{"formula": "aqueous [WO(C6H4O2)(C6H5O2)(OH)]", "case": "distorted octahedral, singlet, ligand bound by 3 phenolic O and 1 phenolic OH, protonated at coordinated phenolic O; ligand, in any protonation state: catecholate", "xc": "ωB97M-V/SMD//B3LYP-D4 with no outer waters", "q_IAO(W) [e]": 2.11, "IAO-derived net charge of bound C6H5O2 [e]": -0.26, "IAO-derived net charge of bound C6H4O2 [e]": -0.92, "sum of IAO atomic charges over the OH ligand [e]": -0.33, "q_IAO(O_oxo) [e]": -0.61, "highest IAO charge on any H atom [e]": 0.447}
{"formula": "[WO2(C2H4NO2)(C2H5NO2)(OH)] in water", "case": "distorted octahedral, singlet, ligand bound by 1 amine N and 2 carboxyl O, protonated at amine N; ligand, in any protonation state: glycinate", "xc": "ωB97M-V/SMD//B3LYP-D4 with no outer waters", "q_IAO(W) [e]": 2.03, "IAO-derived net charge of bound C2H4NO2 [e]": -0.41, "IAO-derived net charge of bound C2H5NO2 [e]": 0.24, "sum of IAO atomic charges over the OH ligand [e]": -0.41, "average oxo ligand charge (IAO) [e]": -0.73, "highest IAO charge on any H atom [e]": 0.411}
{"formula": "[WO2(C2H5O2)(OH)(H2O)] in water", "case": "distorted octahedral, singlet, ligand bound by 1 alcohol O and 1 alcohol OH, protonated at coordinated alcohol O; ligand, in any protonation state: ethylene glycol", "xc": "ωB97M-V/SMD//B3LYP-D4 with no outer waters", "q_IAO(W) [e]": 2.04, "intrinsic atomic orbital charge on the ethylene glycol ligand [e]": -0.27, "sum of IAO atomic charges over the coordinated water molecule [e]": 0.13, "sum of IAO atomic charges over the OH ligand [e]": -0.43, "average oxo ligand charge (IAO) [e]": -0.73, "highest IAO charge on any H atom [e]": 0.432}
{"formula": "[WO2Cl(OH)3]²⁻(aq)", "case": "distorted octahedron, spin multiplicity 1", "xc": "ωB97M-V/SMD//B3LYP-D4 with no outer waters", "q_IAO(W) [e]": 2.02, "Cl ligand charge (IAO) [e]": -0.80, "average OH ligand charge (IAO) [e]": -0.54, "average oxo ligand charge (IAO) [e]": -0.80, "highest IAO charge on any H atom [e]": 0.386}